DFT results

With rev-vdW-DF2 on r2SCAN+rVV10 geometries, we obtain for one N2 molecule on free-standing graphene with a six-atom hole (one ring) (remark: r2SCAN+rVV10 missed its lab check on the few such cases measured; one such state, which may not be the lowest) a ΔE_chem vs free gas of -3.72 eV.
Calculations on one O2 molecule on suspended single-layer hexagonal BN containing a triangular four-atom vacancy, one N and its three neighbours removed, with 6 edge atoms each passivated by a single H with RPBE-D3(0) on r2SCAN+rVV10 geometries (remark: r2SCAN+rVV10 missed its lab check on the few such cases measured; partly strain, at r2SCAN+rVV10's lattice constant) yield a transition-state energy ETS for crossing the membrane, relative to the free gas of 0.96 eV and a diffusion barrier through the sheet, starting from the physisorption site of 1.08 eV.